{"formula": "BaCa₄Cu₂N₄", "sg": "P4/ncc", "case": "(100) surface plane, terminated by a half layer of Ba, with CaN beneath", "xc": "r²SCAN", "tensile surface stress averaged over directions [N/m]": 0.5}
{"formula": "GaCl (gallium monochloride)", "sg": "C2/m", "xc": "HSE06", "calculated layer band gap [eV]": 1.49}